Compound & Case & Theory & Remark & Result \\
\hline
defect complex of Sn_Ga and H near the interface of amorphous Al$_{2}$O$_{3}$ on amorphous InGaZnO$_{4}$ & distance from interface 2 into the amorphous InGaZnO$_{4}$: 2.5 Å & HSE06 & one site in one model; includes a wider rearrangement of the stack; not checked against measurements & binding energy with respect to atomic H (positive = exothermic binding), q = +1 → +1 1.30 eV \\
N vacancy with added H near the Al$_{2}$O$_{3}$/GaN(0001) interface & interface 1 (Al$_{2}$O$_{3}$ on Ga-polar GaN(0001)), 1.5 Å into the GaN & r2SCAN & one site in one model; the defect moves or rebonds away from this site; includes a wider rearrangement of the stack; its depth differs with its charge; not checked against measurements & binding energy with respect to free atomic hydrogen for a Fermi level at the GaN conduction-band edge (positive means favourable) 1.76 eV \\
defect complex of Ge_Ga and H near the interface of amorphous HfO$_{2}$ on amorphous InGaZnO$_{4}$ & distance from interface 1 into the amorphous InGaZnO$_{4}$: 2.9 Å & r2SCAN & one site in one model; not checked against measurements & energy required to remove the H atom to a free atom, with the Fermi level at the VBM of amorphous InGaZnO$_{4}$ 4.43 eV; binding energy E$_{b}$ referenced to an isolated H atom, positive for a bound state, for the Fermi level at the middle of the amorphous InGaZnO$_{4}$ band gap 3.68 eV; E$_{bind}$ of H (isolated-atom reference, positive = stable against loss of the atom), E$_{F}$ at the amorphous InGaZnO$_{4}$ CBM 2.92 eV \\
near-interface N–H complex (N on the Si site) in Si$_{3}$N$_{4}$/Si(001) & 2.1 Å deep in Si, measured from interface 1 & HSE06 & one site in one model; includes a wider rearrangement of the stack; not checked against measurements & binding energy with respect to atomic H (positive = exothermic binding), q = +1 → +1 2.19 eV; binding energy with respect to atomic H (positive = exothermic binding), q = 0 → 0 3.52 eV; binding energy with respect to atomic H (positive = exothermic binding), q = -2 → -2 2.17 eV; BE relative to gas-phase atomic H (E$_{F}$ − E$_{V}$ = 0 in Si, positive = favorable binding) 2.93 eV; hydrogen binding energy referenced to the free atom for a Fermi level in the middle of the silicon band gap (positive when bound) 3.49 eV; binding energy relative to an isolated H atom with the Fermi level at the Si conduction band minimum (positive = bound) 3.30 eV \\
normal As–As bond plus one extra H atom near the interface of Al$_{2}$O$_{3}$ with As-terminated In$_{0.5}$Ga$_{0.5}$As(001) & 1.2 Å inside In$_{0.5}$Ga$_{0.5}$As from interface 2, where its bottom As-terminated (001) surface meets Al$_{2}$O$_{3}$ & r2SCAN & one site in one model; includes a wider rearrangement of the stack; the passivant doesn't stay bonded at the defect; not checked against measurements & binding energy with respect to atomic H (positive = exothermic binding), q = +1 → +1 3.22 eV \\
O on N's site with added H near the interface of pseudomorphic Al0.25Ga0.75N on GaN(0001) & 3.4 Å into the Al0.25Ga0.75N from interface 1, the Ga face, (0001), of GaN against Al0.25Ga0.75N & r2SCAN & one site in one model; not checked against measurements & binding energy with respect to atomic H (positive = exothermic binding), q = +1 → +1 -0.50 eV; binding energy with respect to free atomic hydrogen for a Fermi level at the GaN conduction-band edge (positive means favourable) 0.90 eV \\
H-decorated N dangling bond with two Si neighbours near the interface of Si$_{3}$N$_{4}$ on the polar surfaces of GaN & GaN(000-1)/a-Si$_{3}$N$_{4}$, N face, interface 2, distance 3.4 Å into a-Si$_{3}$N$_{4}$ & HSE06 & one site in one model; the defect moves or rebonds away from this site; its rebonding leaves an atom further out short of a bond; a lower structure may be missing; a form with H as a separate proton is probably lower; not checked against measurements & hydrogen binding energy referenced to the free atom (Fermi energy at the GaN valence-band maximum, positive if favourable) 3.25 eV \\
defect complex of C_O and H near the interface of amorphous HfO$_{2}$ on amorphous In$_{2}$O$_{3}$ & distance from interface 1 into the amorphous In$_{2}$O$_{3}$: 2.3 Å & HISS & one site in one model; includes a wider rearrangement of the stack; an unsure charge correction; the passivant doesn't stay bonded at the defect; its depth differs with its charge; not checked against measurements & energy required to remove the H atom to a free atom, with the Fermi level at the VBM of amorphous In$_{2}$O$_{3}$ 5.51 eV; binding energy E$_{b}$ referenced to an isolated H atom, positive for a bound state, for the Fermi level at the middle of the amorphous In$_{2}$O$_{3}$ band gap 4.03 eV; E$_{bind}$ of H (isolated-atom reference, positive = stable against loss of the atom), E$_{F}$ at the amorphous In$_{2}$O$_{3}$ CBM 2.55 eV \\
oxygen vacancy with added hydrogen near the interface between HfO$_{2}$ and (001) silicon & a-HfO$_{2}$ region, 6.5 Å from interface 1 (top face of Si(001) facing HfO$_{2}$) & r2SCAN & one site in one model; a lower structure may be missing; the passivant doesn't stay bonded at the defect; its depth differs with its charge; not checked against measurements & binding energy with respect to atomic H (positive = exothermic binding), q = +2 → +2 1.89 eV \\
near-interface P–H complex (P on the Si site) in HfSiO$_{4}$/Si(001) & 3.2 Å deep in Si, interface 1, top HfSiO$_{4}$/Si(001) interface & HSE06 & one site in one model; its depth differs with its charge; not checked against measurements & binding energy with respect to atomic H (positive = exothermic binding), q = +1 → +1 1.34 eV; BE relative to gas-phase atomic H (E$_{F}$ − E$_{V}$ = 0 in Si, positive = favorable binding) 2.48 eV; hydrogen binding energy referenced to the free atom for a Fermi level in the middle of the silicon band gap (positive when bound) 1.92 eV \\
an N dangling bond (backed by two Si) with added H near the interface of SiO2 on Si3N4 (model 2) & 5.1 Å into the amorphous Si3N4 from interface 1 & HSE06 & one site in one model; a lower structure may be missing; not checked against measurements & binding energy with respect to atomic H (positive = exothermic binding), q = 0 → 0 4.90 eV; energy required to remove the H atom to a free atom, with the Fermi level at the VBM of amorphous Si$_{3}$N$_{4}$ 4.62 eV; binding energy E$_{b}$ referenced to an isolated H atom, positive for a bound state, for the Fermi level at the middle of the amorphous Si$_{3}$N$_{4}$ band gap 3.77 eV; E$_{bind}$ of H (isolated-atom reference, positive = stable against loss of the atom), E$_{F}$ at the amorphous Si$_{3}$N$_{4}$ CBM 1.55 eV \\
C on O's site with added H near the interface of amorphous Al2O3 on β-Ga2O3(-201) & 0.8 Å deep, β-Ga$_{2}$O$_{3}$ side of interface 1 & HISS & one site in one model; includes a wider rearrangement of the stack; the passivant doesn't stay bonded at the defect; an unsure charge correction; not checked against measurements & binding energy with respect to atomic H (positive = exothermic binding), q = +5 → +5 3.55 eV \\